Computed values

r2SCAN+rVV10 predicts that the etch step (*Ge)3GeCl + H2O(g) → (*Ge)2GeCl(OH) + *GeH (H2O breaking the Ge-Ge back bond) on Ge(111) surface with each topmost Ge atom bonded to one Cl atom (1.25 nm² cell) (remark: its k-points omit Γ, so the gap may be too wide) has a pre-reaction highest occupied energy level of the slab with respect to vacuum of -6.28 eV and a position of the slab's lowest empty level prior to reaction, with the vacuum level set to zero of -4.91 eV.

HSE06-D3(BJ)//r2SCAN+rVV10 predicts that the aminated (001) facet of monoclinic HfO2 with bridge sites occupied by NH2 at 3.8 groups/nm² and OH at 3.8 groups/nm² (1.06 nm² cell) (remark: the slab has a lower form) has a slab E_HOMO (vacuum level = 0) of -6.70 eV and an E_LUMO of the slab relative to E_vac of -1.33 eV.

r2SCAN+rVV10 gives the etch step (*O)3Si(OSi(CH3)3) + HF(g) → (*O)3SiF + Si(CH3)3(OH)(g) (HF replacing OSi(CH3)3) on amorphous SiO2 with 2.1 OSiMe3 and 2.1 OH per nm² (at the Si that starts bonded to O at 1.59, O at 1.61, O at 1.65 and O at 1.65 Å, whose 1.59 Å bond breaks, 1.45 nm² cell) (remark: one patch of a glass that a learned potential made; one site of one small amorphous model) a pre-reaction highest occupied energy level of the slab with respect to vacuum of -7.00 eV, a position of the slab's lowest empty level prior to reaction, with the vacuum level set to zero of -1.40 eV, a vacuum-aligned highest occupied level of the product slab, free of gaseous products of -7.21 eV and a lowest unoccupied energy level of the slab relative to vacuum after the reaction step and removal of any gaseous product of -1.59 eV.

HSE06//r2SCAN+rVV10 gives β-Si3N4(0001) terminated with 6.0 NH2 and 6.0 NH per nm², at an adsorbed HCl coverage of 2.7 per nm² (1.50 nm² cell) a vacuum-referenced valence-band maximum (VBM) of the slab of -6.15 eV and a conduction band edge position of the slab vs. vacuum of -1.09 eV.

r2SCAN+rVV10 gives the etch step (*Ge)2(*SiH)GeH + O(g) → (*Ge)2(*SiH)Ge• + OH(g) (O• taking H) on hydrogen-passivated Si0.5Ge0.5(100)-2×1 surface with a single H bonded to every dimer atom (1.22 nm² cell) (remark: its k-points omit Γ, so the gap may be too wide; one random arrangement of the alloy) a pre-reaction highest occupied energy level of the slab with respect to vacuum of -5.06 eV and a position of the slab's lowest empty level prior to reaction, with the vacuum level set to zero of -3.37 eV.

r2SCAN+rVV10 predicts that the etch step (*Si)3Si• + CH3F(g) → (*Si)3SiF + CH3(g) (the dangling bond taking F from CH3F) on Si(111) surface with each topmost Si atom bonded to one H atom (1.15 nm² cell) (remark: its k-points omit Γ, so the gap may be too wide) has a pre-reaction highest occupied energy level of the slab with respect to vacuum of -5.06 eV, a position of the slab's lowest empty level prior to reaction, with the vacuum level set to zero of -3.96 eV and a vacuum-aligned highest occupied level of the product slab, free of gaseous products of -5.25 eV.

r2SCAN+rVV10 gives the etch step HBr(g) → Br (on 3 Y) + H (on 1 O) (HBr splitting its H-Br bond, starting over Y and O) on fluorinated cubic bixbyite Y2O3(111) (bridging F: 3.1 nm⁻²) (1.94 nm² cell) a pre-reaction highest occupied energy level of the slab with respect to vacuum of -6.08 eV, a position of the slab's lowest empty level prior to reaction, with the vacuum level set to zero of -1.84 eV and a μ_⊥(products adsorbed) − μ_⊥(initial surface) per cell, positive toward the vacuum of -0.26 e Å.

r2SCAN+rVV10 gives a full inhibitor layer of bis(dimethylamino)dimethylsilane (bound by SiMe2(NMe2)2 + H* → SiC4H12N* + C2H7N) on non-crystalline TiO2 with 4.1 surface OH groups per square nanometer (1.46 nm² cell, 2.0 molecules per nm²) (remark: one patch of a glass that a learned potential made) a slab E_HOMO (vacuum level = 0) of -5.00 eV and an E_LUMO of the slab relative to E_vac of -3.66 eV.

r2SCAN+rVV10 gives fluorinated α-Al2O3(0001), with 15.3 bridging F per nm², after replacing 4.4 O per nm² by 2 F each (1.37 nm² cell) (remark: a rebuilt layer, which a real surface needn't reach) a vacuum-referenced valence-band maximum (VBM) of the slab of -9.58 eV and a conduction band edge position of the slab vs. vacuum of -2.69 eV.

r2SCAN+rVV10 gives an inhibitor layer of butanethiol (bound by BuSH + OH* → C4H9S* + H2O) on wurtzite ZnO(0001) surface hydroxylated with 5.6 OH/nm² at bridging sites (1.44 nm² cell, 0.7 molecules per nm²) a slab E_HOMO (vacuum level = 0) of -4.59 eV and an E_LUMO of the slab relative to E_vac of -2.99 eV.

r2SCAN+rVV10 gives the etch step PF3(g) → F (on 1 Al) + PF2 (on 1 Al and 1 N) (PF3 breaking its P-F bond) on clean AlN(10-10) surface (0.93 nm² cell) a pre-reaction highest occupied energy level of the slab with respect to vacuum of -5.84 eV, a position of the slab's lowest empty level prior to reaction, with the vacuum level set to zero of -2.73 eV and a μ_⊥(products adsorbed) − μ_⊥(initial surface) per cell, positive toward the vacuum of -0.33 e Å.

r2SCAN+rVV10 gives MgCl2(10-14) (1.56 nm² cell) a vacuum-referenced valence-band maximum (VBM) of the slab of -7.84 eV and a conduction band edge position of the slab vs. vacuum of -1.73 eV.

r2SCAN+rVV10 predicts that monolayer MoS2, after replacing 5.7 S per nm² by O (1.40 nm² cell) has a vacuum-referenced valence-band maximum (VBM) of the slab of -6.11 eV and a conduction band edge position of the slab vs. vacuum of -5.27 eV.

HSE06//r2SCAN+rVV10 gives originally adsorbate-free diamond(100) with rows of non-buckled dimers in 2×1 order, with 19.8 F nm⁻² added by adsorption (1.01 nm² cell) (remark: a rebuilt layer, which a real surface needn't reach; r2SCAN+rVV10 missed its lab check on level shifts; r2SCAN+rVV10's magnetism here may be an artefact; this coverage is unstable against its neighbours, or a lower structure was missed) a vacuum-referenced valence-band maximum (VBM) of the slab of -8.32 eV and a conduction band edge position of the slab vs. vacuum of -5.00 eV.

r2SCAN+rVV10 gives the previously bare (111) facet of bixbyite-phase In2O3 on which O atoms at an areal density of 0.6 nm⁻² have each been replaced with 2 Cl (1.78 nm² cell) a vacuum-referenced valence-band maximum (VBM) of the slab of -6.74 eV and a conduction band edge position of the slab vs. vacuum of -5.29 eV.